| Compound | Case | Functional | Remark | Transition-state energy referenced to the vapour-phase reactant [eV] |
|---|---|---|---|---|
| surface step SiCl₃OC(CH₃)(CHC(CH₃)(O))* → acac* + SiCl₃* on the Ni/Si-terminated NiSi(010) surface (axes b < a < c) | acac: acetylacetonate | r2SCAN+rVV10//rev-vdW-DF2 | the same calculation in rev-vdW-DF2 missed its lab check; the path may rise further; only an estimate, as no saddle converged | -2.38 |
| reaction TiBr4* → TiBr3* + Br* on Al-terminated γ-TiAl(110) precovered with 6.6 C2H5 per nm² | simulation cell of 1.37 nm² in the surface plane | rev-vdW-DF2 | this method missed its lab check on clean surfaces' barriers; the barrier may be too high, as the path starts above the reactants' lowest state; the surface itself rearranges; the layer rearranges into a higher form than its reference, and a lower one may exist; may include a further rebuilding of the surface | 1.47 |
| loss of one H atom from adsorbed CH₃OH to the Mo(110) surface, leaving CH₃O* and H*, at a (CH₃)₃CN precoverage of 2.9 per nm² | simulation cell of 1.75 nm² in the surface plane | rev-vdW-DF2 | this method missed its lab check on clean surfaces' barriers; any barrier to entering the layer is left out | -0.26 |
| MoO₂Cl₂* dissociation into MoO₂Cl* and Cl* on Si-terminated Mo₃Si(110) with 11.8 preadsorbed O atoms per nm² | simulation cell of 1.35 nm² in the surface plane | rev-vdW-DF2 | this method missed its lab check on clean surfaces' barriers; the layer has a lower arrangement that the search missed; the surface itself rearranges; the layer rearranges into a higher form than its reference, and a lower one may exist; any barrier to entering the layer is left out | -0.75 |